Calculated properties

We ran rev-vdW-DF2 on TaCl₅ adsorbed on the Al-terminated Al₃Ta(110) surface pre-covered by 17.2 H nm⁻² (periodic surface cell of 1.4 square nanometres) (remark: the surface itself rearranges; it may split as it lands; the search may have missed a lower arrangement of the layer; may include a further rebuilding of the surface) and found that its Bader charge on the adsorbate (net) is -0.40 e, its adsorbate-induced work function change is 0.25 eV and its wavenumber of the stiffest harmonic adsorbate mode is 376 cm-1.
When Br* on Al-terminated Al₃Ti(110) pre-covered with 8.6 Br nm⁻² (periodic surface cell of 1.4 square nanometres) is calculated with rev-vdW-DF2 (remark: the surface itself rearranges; the layer rearranges into a lower form than its reference; an adsorbed state may be short-lived; the layer has a lower arrangement that the search missed; may include a further rebuilding of the surface), the Bader charge on the adsorbate (net) is -0.76 e, the adsorbate-induced work function change is 0.26 eV and the wavenumber of the stiffest harmonic adsorbate mode is 161 cm-1.
When Al(CH3CH(CH2)CH3)3 adsorbed on Al-terminated RuAl(100) precovered with 1.9 acac per nm² (1.61 nm² cell, acac: acetylacetonate) is calculated with rev-vdW-DF2, the Bader charge on the adsorbate (net) is -0.09 e, the adsorbate-induced work function change is 1.15 eV and the wavenumber of the stiffest harmonic adsorbate mode is 3038 cm-1.
We ran rev-vdW-DF2 on RhCl₃ on Al/Rh-terminated RhAl(110) with 11.9 preadsorbed H atoms/nm² (periodic surface cell of 1.01 square nanometres) (remark: it may split as it lands) and found that its Bader charge on the adsorbate (net) is -1.76 e, its adsorbate-induced work function change is 0.43 eV and its wavenumber of the stiffest harmonic adsorbate mode is 298 cm-1.
When EtSH adsorbed on InP(100)-(2×2), ending in P dimers with one H each (non-dissociative adsorption, θ = 0.72 nm⁻²) is calculated with r2SCAN+rVV10, the Bader charge on the adsorbate (net, positive for electron loss) is 0.00 e and the VL shift upon adsorption is -0.31 eV.
We ran rev-vdW-DF2 on Si(CH₃)₂ on θ-CuAl₂(101), Al/Cu termination and found that its Bader charge on the adsorbate (net) is -0.22 e, its work function shift on adsorption at 1 adsorbate per 1.41 nm² is -0.34 eV and its wavenumber of the stiffest harmonic adsorbate mode is 3012 cm-1.
We ran r2SCAN+rVV10 on Ta(NtBu)(NEt2)3 adsorbed on bare Ti(0001) (non-dissociative adsorption, θ = 0.64 nm⁻²) (remark: the slab's magnetism is unchecked; the slab's magnetism is probably much exaggerated; at best metastable, as a reacted form is lower in r2SCAN+rVV10; some Bader basins are ill defined) and found that its Bader charge on the adsorbate (net, positive for electron loss) is -2.17 e.
We ran rev-vdW-DF2 on SiClCH3 adsorbed on Si/Ti-terminated C54-TiSi2(131) (axes a < b < c) and found that its Bader charge on the adsorbate (net) is -0.45 e, its work function shift on adsorption at 1 adsorbate per 1.11 nm² is -0.17 eV and its wavenumber of the stiffest harmonic adsorbate mode is 3034 cm-1.
We ran rev-vdW-DF2 on CH₃O on the Ru(0001) surface at a p-cymene precoverage of 0.6 molecules nm⁻² (1.59 nm² cell, cymene: p-cymene) and found that its Bader charge on the adsorbate (net) is -0.49 e, its adsorbate-induced work function change is -0.27 eV and its wavenumber of the stiffest harmonic adsorbate mode is 3006 cm-1.
When MoBr4 adsorbed on Si-terminated Mo3Si(110) precovered with 3.7 N(CH3)2 per nm² (1.35 nm² cell) is calculated with rev-vdW-DF2 (remark: the layer rearranges into a higher form than its reference, and a lower one may exist; the search may have missed a lower arrangement of the layer), the Bader charge on the adsorbate (net) is -1.07 e, the adsorbate-induced work function change is 1.01 eV and the wavenumber of the stiffest harmonic adsorbate mode is 232 cm-1.
We ran rev-vdW-DF2 on CH₃CH₂CH₂CH adsorbed on the Rh(100) surface and found that its Bader charge on the adsorbate (net) is -0.25 e, its work function shift on adsorption at 1 adsorbate per 1.16 nm² is -0.54 eV and its wavenumber of the stiffest harmonic adsorbate mode is 3011 cm-1.
We ran r2SCAN+rVV10 on CF₂ on GaN(0001) with F:top-Ga = 3:4 (non-dissociative adsorption, θ = 0.95 nm⁻²) (remark: the slab has an unscreened polarization field; a bond of the surface opens) and found that its Bader charge on the adsorbate (net, positive for electron loss) is -0.30 e and its VL shift upon adsorption is -0.44 eV.
When Cl atom on Si-terminated PtSi(011) with axes b < a < c and a CH₂CHCH₂ precoverage of 3.8 nm⁻² (periodic surface cell of 1.58 square nanometres) is calculated with rev-vdW-DF2, the Bader charge on the adsorbate (net) is -0.73 e, the adsorbate-induced work function change is 0.26 eV and the wavenumber of the stiffest harmonic adsorbate mode is 299 cm-1.
When atomic H adsorbed on Mo(110) precovered with 5.3 I per nm² (1.12 nm² cell) is calculated with rev-vdW-DF2, the Bader charge on the adsorbate (net) is -0.42 e, the adsorbate-induced work function change is 0.06 eV and the wavenumber of the stiffest harmonic adsorbate mode is 1343 cm-1.
When PH₃ on the (101) surface of α-cristobalite SiO₂ carrying 4.9 Si–H groups per nm² (non-dissociative adsorption, θ = 0.61 nm⁻²) is calculated with r2SCAN+rVV10, the Bader charge on the adsorbate (net, positive for electron loss) is 0.01 e and the VL shift upon adsorption is 0.05 eV.
We ran rev-vdW-DF2 on H* on Si-terminated NbSi₂(101̄2) pre-covered with 11.7 H nm⁻² (periodic surface cell of 1.53 square nanometres) and found that its Bader charge on the adsorbate (net) is -0.55 e, its adsorbate-induced work function change is -0.07 eV and its wavenumber of the stiffest harmonic adsorbate mode is 1339 cm-1.